Computed values

Calculations on Sb on Ga's site in luzonite Ga3AlAs4 [P-43m] (an ordered alloy) with DD-RSH-CAM yield a zero-phonon line for electron capture in charge state +2 of 1.01 eV, a lattice reorganization energy λ (e⁻ capture, initial q = +2) of 0.20 eV, a mean energy of the phonons coupled to electron capture by a center of charge +2 of 27 meV, a lower limit of the Huang-Rhys parameter for electron capture at q = +2 of 7.2, a classical ΔE_b for nonradiative electron capture at charge +2 of 0.84 eV and an emission maximum assuming radiative electron capture by a center of charge +2 of 0.81 eV. Calculations on Mg-site Cd in normal spinel Al2MgO4 with DD-RSH-CAM yield a zero-phonon line for electron capture in charge state +1 of 7.74 eV, a lattice reorganization energy λ (e⁻ capture, initial q = +1) of 1.35 eV, a mean energy of the phonons coupled to electron capture by a center of charge +1 of 80 meV, a lower limit of the Huang-Rhys parameter for electron capture at q = +1 of 16.8, a classical ΔE_b for nonradiative electron capture at charge +1 of 7.56 eV and an emission maximum assuming radiative electron capture by a center of charge +1 of 6.39 eV. Calculations on Cu on Mg's site in MgZnSe2 [P-4m2] (an ordered alloy) with HSE06 hybrid DFT (remark: this method missed its lab check on levels) yield a zero-phonon line for electron capture in charge state 0 of 1.84 eV, a lattice reorganization energy λ (e⁻ capture, initial q = 0) of 0.25 eV, a mean energy of the phonons coupled to electron capture by a center of charge 0 of 28 meV, a lower limit of the Huang-Rhys parameter for electron capture at q = 0 of 8.9, a classical ΔE_b for nonradiative electron capture at charge 0 of 2.53 eV and an emission maximum assuming radiative electron capture by a center of charge 0 of 1.59 eV.